Calculated properties

α-cristobalite SiO₂(101) with a single-silanol density of 4.9 nm⁻², reaction O-W(NtBu)2(NMe2)* + NH3 → O-W(NtBu)2(NH2)* + HNMe2 (co-reactant's ligand exchange; following O-H* + W(NtBu)2(NMe2)2 → O-W(NtBu)2(NMe2)* + HNMe2; the grafted W is bonded to one O of the surface), A_cell = 1.63 nm² by transition-state theory on r²SCAN+rVV10 (remark: this method missed its lab check on barriers; a higher saddle may lie on the way; the products lie above the transition state) → log10(k/s⁻¹) from the adsorbed state at 300 °C 3.8, log10(k/s⁻¹) from the adsorbed state at 400 °C 4.9